Calculated properties

Within transition-state theory on HSE06-D3(BJ)//r²SCAN+rVV10, the reaction O-H* + GaBr3 → O-GaBr2* + HBr (first ligand exchange) on hydroxylated β-Ga$_{2}$O$_{3}$(010) surface (5.8 terminal OH nm⁻², 5.8 bridging OH nm⁻²) (slab model with a 1.37 nm² lateral cell) (remark: r2SCAN+rVV10 missed its lab check on barriers; a lower path may exist; the products lie above the transition state; the saddle may be that of another motion) is found to have a log10 of the rate constant of crossing the barrier in s⁻¹ (from an intermediate, 100 °C) of 2.6, a log10 of the rate constant of crossing the barrier in s⁻¹ (from an intermediate, 200 °C) of 5.0, a log10 of the rate constant of crossing the barrier in s⁻¹ (from an intermediate, 300 °C) of 6.6 and a log10 of the rate constant of crossing the barrier in s⁻¹ (from an intermediate, 400 °C) of 7.7. Within transition-state theory on rev-vdW-DF2//r²SCAN+rVV10, the etch step (*Ge)2(*GeH)GeH + H2O(g) + H2O(g) → (*Ge)2GeH(OH) + *GeH2 + H2O(g) (H2O breaking the Ge-Ge dimer bond, with a second H2O as the proton's relay) on Ge(100)-(2×1), with one H on each dimer atom (1.28 nm² cell) (remark: r2SCAN+rVV10 missed its lab check on barriers) is found to have a log10 of the rate constant of crossing the barrier in s⁻¹ (from the adsorbed state, 25 °C) of -7.0, a log10 of the rate constant of crossing the barrier in s⁻¹ (from the adsorbed state, 250 °C) of 0.6 and a log10 of the rate constant of crossing the barrier in s⁻¹ (from the adsorbed state, 600 °C) of 4.6. The reaction TiCl3* → TiCl2* + Cl* (further dissociation; following TiCl4 → TiCl3* + Cl*; the grafted Ti is bonded to two O of the surface) on bare HfO$_{2}$($\bar{1}$11) slab of the monoclinic polymorph (slab model with a 1.31 nm² lateral cell) was studied in transition-state theory on RPBE//r²SCAN+rVV10 (remark: not checked against measurements), where its log10 of the rate constant of crossing the barrier in s⁻¹ (100 °C) equals 11.8, its log10 of the rate constant of crossing the barrier in s⁻¹ (200 °C) equals 11.9, its log10 of the rate constant of crossing the barrier in s⁻¹ (300 °C) equals 12.0 and its log10 of the rate constant of crossing the barrier in s⁻¹ (400 °C) equals 12.1. The reaction Al-O-H* + LaCp3 → Al-O-La(C5H5)2* + CpH (next cycle's ligand exchange; following O-H* + AlMe3 → O-AlMe2* + CH4 and then O-AlMe2* + H2O → O-AlMe(OH)* + CH4 and then O-AlMe(OH)* + H2O → O-Al(OH)2* + CH4; the grafted Al is bonded to one O and one OH of the surface) on α-cristobalite SiO2(101) with 4.9 single silanols per nm² (1.63 nm² cell) was studied in transition-state theory on r²SCAN+rVV10 (remark: this method missed its lab check on barriers; the products lie above the transition state; the reference surface relaxed to a lower form; the starting fragment isn't quite the equation's), where its log10 of the rate constant of crossing the barrier in s⁻¹ (from the adsorbed state, 100 °C) equals 8.4, its log10 of the rate constant of crossing the barrier in s⁻¹ (from the adsorbed state, 200 °C) equals 9.4, its log10 of the rate constant of crossing the barrier in s⁻¹ (from the adsorbed state, 300 °C) equals 10.0 and its log10 of the rate constant of crossing the barrier in s⁻¹ (from the adsorbed state, 400 °C) equals 10.5. Within transition-state theory on rev-vdW-DF2//r²SCAN+rVV10, the etch step *RuO3 + *O → RuO4(g) (the Ru is an adatom, and takes O from the terrace) on Ru(10$\bar{1}$0) with 1.1×10¹⁴ cm⁻² O adsorbed on the terrace (periodic surface cell, 0.92 nm² in area) (remark: not checked against measurements; a higher saddle may lie on the way; its electronic state is in doubt; r2SCAN+rVV10's magnetism here may be an artefact; the products lie above the transition state; the saddle may be that of another motion) is found to have a log10 of the rate constant of crossing the barrier in s⁻¹ (25 °C) of 1.7, a log10 of the rate constant of crossing the barrier in s⁻¹ (250 °C) of 6.5 and a log10 of the rate constant of crossing the barrier in s⁻¹ (600 °C) of 9.0. Within transition-state theory on rev-vdW-DF2//r²SCAN+rVV10, the reaction O-H* + Y(MeCp)3 → O-Y(MeCp)2* + MeCpH (first ligand exchange) on hydroxylated α-Al$_{2}$O$_{3}$(0001) surface bearing 15.3 bridging OH per nm² (simulation box cross-sectional area: 1.37 nm2) (remark: r2SCAN+rVV10 missed its lab check on barriers) is found to have a log10 of the rate constant of crossing the barrier in s⁻¹ (from the adsorbed state, 100 °C) of -1.4, a log10 of the rate constant of crossing the barrier in s⁻¹ (from the adsorbed state, 200 °C) of 1.7, a log10 of the rate constant of crossing the barrier in s⁻¹ (from the adsorbed state, 300 °C) of 3.7 and a log10 of the rate constant of crossing the barrier in s⁻¹ (from the adsorbed state, 400 °C) of 5.1. The reaction F* + H* → HF(g) (recombinative desorption) at an adatom and the nearest rest atom (Si-F and Ge-H) on Si(111)-2×2 adatom surface, otherwise clean (slab model with a 1.54 nm² lateral cell) was studied in transition-state theory on RPBE//r²SCAN+rVV10 (remark: r2SCAN+rVV10 missed its lab check on barriers), where its log10 of the rate constant of crossing the barrier in s⁻¹ (400 °C) equals -3.5, its log10 of the rate constant of crossing the barrier in s⁻¹ (600 °C) equals 0.4, its log10 of the rate constant of crossing the barrier in s⁻¹ (800 °C) equals 2.8 and its log10 of the rate constant of crossing the barrier in s⁻¹ (1000 °C) equals 4.5. The reaction H2S → SH* + H* (dissociative adsorption) on bare GaAs(110) surface (slab model with a 1.35 nm² lateral cell) was studied in transition-state theory on rev-vdW-DF2//r²SCAN+rVV10 (remark: r2SCAN+rVV10 missed its lab check on barriers), where its log10 of the rate constant of crossing the barrier in s⁻¹ (from the adsorbed state, 300 °C) equals 5.0 and its log10 of the rate constant of crossing the barrier in s⁻¹ (from the adsorbed state, 400 °C) equals 6.1. The etch step (*N)2(*NH)SiF + HF(g) + HF(g) → (*N)(*NH)SiF2 + *NH + HF(g) (HF breaking the Si-N back bond (to *N), with a second HF as the proton's relay) on amorphous Si$_{3}$N$_{4}$ surface bearing 4.3 fluorine atoms and 4.3 NH groups per square nanometer (at the silicon atom that originally has one 1.59 Å Si-F bond and 1.69, 1.80 and 1.84 Å Si-N bonds, losing the 1.80 Å bond, 1.16 nm² per cell) was studied in transition-state theory on r²SCAN+rVV10 (remark: this method missed its lab check on barriers; its edge-sharing tetrahedra may be unusually reactive; one patch of a glass that a learned potential made; one site of one small amorphous model; the surface is metastable, as it has a lower form), where its log10 of the rate constant of crossing the barrier in s⁻¹ (from the adsorbed state, 25 °C) equals -8.6, its log10 of the rate constant of crossing the barrier in s⁻¹ (from the adsorbed state, 250 °C) equals 0.0 and its log10 of the rate constant of crossing the barrier in s⁻¹ (from the adsorbed state, 600 °C) equals 4.5. Within transition-state theory on r²SCAN+rVV10, the reaction C2H5* + H* → C2H6(g) (recombinative desorption) at two bonded surface atoms (Al-C2H5 and As-H) on AlAs (110) surface, otherwise clean (slab model with a 1.36 nm² lateral cell) (remark: this method missed its lab check on barriers; a higher saddle may lie on the way) is found to have a log10 of the rate constant of crossing the barrier in s⁻¹ (400 °C) of 3.8, a log10 of the rate constant of crossing the barrier in s⁻¹ (550 °C) of 5.5 and a log10 of the rate constant of crossing the barrier in s⁻¹ (700 °C) of 6.6. The etch step (*N)(*O)2Si(NH2) + HF(g) + NH3(g) → (*O)2SiF(NH2) + *NH + NH3(g) (HF breaking the Si-N back bond, with NH3 as the proton's relay) on amorphous Si$_{2}$N$_{2}$O with NH$_{2}$, OH and NH surface densities of 1.7, 3.4 and 3.4 nm⁻², respectively (Si site with initial bond lengths Si-O 1.63, 1.64 Å and Si-N 1.71, 1.72 Å, breaking the 1.72 Å bond, 1.18 nm² cell) was studied in transition-state theory on HSE06-D3(BJ)//r²SCAN+rVV10 (remark: r2SCAN+rVV10 missed its lab check on barriers; a higher saddle may lie on the way; a proton is already shared or passed in the adsorbed state; its edge-sharing tetrahedra may be unusually reactive; one patch of a glass that a learned potential made; one site of one small amorphous model; other bonds change too; the surface is metastable, as it has a lower form), where its log10 of the rate constant of crossing the barrier in s⁻¹ (from the adsorbed state, 25 °C) equals -9.2, its log10 of the rate constant of crossing the barrier in s⁻¹ (from the adsorbed state, 250 °C) equals 0.5 and its log10 of the rate constant of crossing the barrier in s⁻¹ (from the adsorbed state, 600 °C) equals 5.8. Within transition-state theory on RPBE//r²SCAN+rVV10, the reaction NH3(g) + C2H5* → NH2* + C2H6(g) (exchange with a surface group; the molecule's H atom bonds to the surface group's C atom, and the rest of the molecule stays on the surface) at a surface Al atom on AlN(0001) with co-adsorbed H on surrounding sites (0.75 ML H coverage, H on an adjacent Al, 1.00 nm² surface cell) (remark: not checked against measurements; a higher saddle may lie on the way; the barrier may be largely the molecule's release from another site) is found to have a log10 of the rate constant of crossing the barrier in s⁻¹ (from the adsorbed state, 1100 °C) of 9.0, a log10 of the rate constant of crossing the barrier in s⁻¹ (from the adsorbed state, 1350 °C) of 9.7 and a log10 of the rate constant of crossing the barrier in s⁻¹ (from the adsorbed state, 1600 °C) of 10.1. The ligand transfer F* + HBr → Br* + HF, which hands Br to a top La atom (originally bonded to 9 F) on LaF3(0001) (1.33 nm² cell) was studied in transition-state theory on r²SCAN+rVV10 (remark: this method missed its lab check on barriers; a lower path may exist; the products lie above the transition state), where its log10 of the rate constant of crossing the barrier in s⁻¹ (from the adsorbed state, 150 °C) equals 11.0, its log10 of the rate constant of crossing the barrier in s⁻¹ (from the adsorbed state, 250 °C) equals 11.2 and its log10 of the rate constant of crossing the barrier in s⁻¹ (from the adsorbed state, 350 °C) equals 11.4. Within transition-state theory on r²SCAN+rVV10, the reaction O-H* + ZnEt2 → O-ZnEt* + C2H6 (first ligand exchange) on hydroxylated MgO(111), with 13.1 bridging OH per nm² (simulation box cross-sectional area: 0.91 nm2) (remark: this method missed its lab check on barriers) is found to have a log10 of the rate constant of crossing the barrier in s⁻¹ (from the adsorbed state, 100 °C) of 4.9, a log10 of the rate constant of crossing the barrier in s⁻¹ (from the adsorbed state, 200 °C) of 6.5, a log10 of the rate constant of crossing the barrier in s⁻¹ (from the adsorbed state, 300 °C) of 7.6 and a log10 of the rate constant of crossing the barrier in s⁻¹ (from the adsorbed state, 400 °C) of 8.4. The etch step *TaF3 + *F → TaF4(g) (the Ta is an adatom, and takes F from the terrace) on Ta(110) with 0.8 F per nm² on its terrace (1.23 nm² cell) was studied in transition-state theory on RPBE//r²SCAN+rVV10 (remark: not checked against measurements; a higher saddle may lie on the way; its electronic state is in doubt; the products lie above the transition state), where its log10 of the rate constant of crossing the barrier in s⁻¹ (25 °C) equals 4.4, its log10 of the rate constant of crossing the barrier in s⁻¹ (250 °C) equals 7.9 and its log10 of the rate constant of crossing the barrier in s⁻¹ (600 °C) equals 9.8. Within transition-state theory on r²SCAN+rVV10, the reaction Ti(NMe2)4 → Ti(NMe2)3* + NMe2* (dissociative adsorption) on clean Re(0001) (slab model with a 1.05 nm² lateral cell) (remark: this method missed its lab check on barriers) is found to have a log10 of the rate constant of crossing the barrier in s⁻¹ (from the adsorbed state, 100 °C) of 2.3, a log10 of the rate constant of crossing the barrier in s⁻¹ (from the adsorbed state, 200 °C) of 4.6, a log10 of the rate constant of crossing the barrier in s⁻¹ (from the adsorbed state, 300 °C) of 6.1 and a log10 of the rate constant of crossing the barrier in s⁻¹ (from the adsorbed state, 400 °C) of 7.1. The reaction Si-H* + SbCl3 → Si-SbCl2* + HCl (ligand exchange on a hydrogen-ended surface) on Si(100)-(2×1):H, one H per surface dimer atom (slab model with a 1.18 nm² lateral cell) was studied in transition-state theory on ωB97M-V//r²SCAN+rVV10 with a CCSD(T) cluster correction (remark: not checked against measurements; a lower path may exist), where its log10 of the rate constant of crossing the barrier in s⁻¹ (from the adsorbed state, 300 °C) equals -5.8 and its log10 of the rate constant of crossing the barrier in s⁻¹ (from the adsorbed state, 400 °C) equals -3.0. The reaction O-H* + ZrCp(NMe2)3 → O-Zr(C5H5)(NMe2)2* + HNMe2 (first ligand exchange) on hydroxylated monoclinic ZrO2(-111), with 2.3 terminal OH, 2.3 bridging OH and 2.3 H2O per nm² (1.33 nm² cell) was studied in transition-state theory on HSE06-D3(BJ)//r²SCAN+rVV10 (remark: r2SCAN+rVV10 missed its lab check on barriers; a lower path may exist), where its log10 of the rate constant of crossing the barrier in s⁻¹ (from the adsorbed state, 100 °C) equals 10.5, its log10 of the rate constant of crossing the barrier in s⁻¹ (from the adsorbed state, 200 °C) equals 11.1, its log10 of the rate constant of crossing the barrier in s⁻¹ (from the adsorbed state, 300 °C) equals 11.5 and its log10 of the rate constant of crossing the barrier in s⁻¹ (from the adsorbed state, 400 °C) equals 11.8. The etch step *RuF + *F → RuF2(g) (the Ru is an adatom, and takes F from the terrace) on RuAl(110) with 4.0 fluorine atoms per square nanometre on the terrace (periodic surface cell, 1.00 nm² in area) was studied in transition-state theory on RPBE//r²SCAN+rVV10 (remark: not checked against measurements; its electronic state is in doubt; r2SCAN+rVV10's magnetism here may be an artefact; the products lie above the transition state), where its log10 of the rate constant of crossing the barrier in s⁻¹ (25 °C) equals -4.9, its log10 of the rate constant of crossing the barrier in s⁻¹ (250 °C) equals 2.9 and its log10 of the rate constant of crossing the barrier in s⁻¹ (600 °C) equals 7.0. Within transition-state theory on ωB97M-V//r²SCAN+rVV10, the reaction OH* + tBuOH → OtBu* + H2O (surface group's replacement) on OH-terminated anatase TiO$_{2}$(001) with 4.7 terminal OH groups per nm² (slab model with a 1.28 nm² lateral cell) (remark: not checked against measurements; the products lie above the transition state) is found to have a log10 of the rate constant of crossing the barrier in s⁻¹ (from the adsorbed state, 100 °C) of 9.9, a log10 of the rate constant of crossing the barrier in s⁻¹ (from the adsorbed state, 200 °C) of 10.6, a log10 of the rate constant of crossing the barrier in s⁻¹ (from the adsorbed state, 300 °C) of 11.0 and a log10 of the rate constant of crossing the barrier in s⁻¹ (from the adsorbed state, 400 °C) of 11.4. The ligand transfer F* + Al(C2H5)3 → C2H5* + AlF(C2H5)2, which hands C2H5 to a top Al atom (originally bonded to 6 F) on 6-coordinate surface site on α-AlF$_{3}$(01$\bar{1}$2) (periodic surface cell, 1.92 nm² in area) was studied in transition-state theory on rev-vdW-DF2//r²SCAN+rVV10 (remark: r2SCAN+rVV10 missed its lab check on barriers; a higher saddle may lie on the way; a lower path may exist; the products lie above the transition state), where its log10 of the rate constant of crossing the barrier in s⁻¹ (from the adsorbed state, 150 °C) equals -1.0, its log10 of the rate constant of crossing the barrier in s⁻¹ (from the adsorbed state, 250 °C) equals 1.6 and its log10 of the rate constant of crossing the barrier in s⁻¹ (from the adsorbed state, 350 °C) equals 3.4. The etch step *OH + *OH → *O + H2O(g) (H2O forming from OH and a neighbouring OH; once the site has reacted with 2 HBr) on wurtzite-phase ZnO (10$\bar{1}$0) surface without adsorbates (simulation box with 1.34 nm² in-plane area) was studied in transition-state theory on r²SCAN+rVV10 (remark: not checked against measurements; the initial surface may have a lower form; the products lie above the transition state), where its log10 of the rate constant of crossing the barrier in s⁻¹ (25 °C) equals -19.3, its log10 of the rate constant of crossing the barrier in s⁻¹ (250 °C) equals -5.1 and its log10 of the rate constant of crossing the barrier in s⁻¹ (600 °C) equals 2.4. The reaction Ga(C2H5)3(g) → Ga(C2H5)2* + C2H5* (dissociative adsorption) at two atoms of one trimer (bare As and bare As) on bare (111)B face of InAs reconstructed with 2×2 periodicity (slab model with a 1.92 nm² lateral cell) was studied in transition-state theory on r²SCAN+rVV10 (remark: this method missed its lab check on barriers), where its log10 of the rate constant of crossing the barrier in s⁻¹ (from the adsorbed state, 400 °C) equals 1.9, its log10 of the rate constant of crossing the barrier in s⁻¹ (from the adsorbed state, 550 °C) equals 3.8 and its log10 of the rate constant of crossing the barrier in s⁻¹ (from the adsorbed state, 700 °C) equals 5.1. The reaction SiH3* → SiH2* + H* (decomposition of an adsorbed fragment; the group's H moves to a surface P atom that is three or more bonds from its site, and its Si atom bonds to a surface In atom that is two bonds from its site) at two bonded surface atoms (In-SiH3 and P-H) on InP (110) surface, otherwise clean (slab model with a 1.47 nm² lateral cell) was studied in transition-state theory on RPBE//r²SCAN+rVV10 (remark: r2SCAN+rVV10 missed its lab check on barriers), where its log10 of the rate constant of crossing the barrier in s⁻¹ (400 °C) equals 2.2, its log10 of the rate constant of crossing the barrier in s⁻¹ (550 °C) equals 4.0 and its log10 of the rate constant of crossing the barrier in s⁻¹ (700 °C) equals 5.3.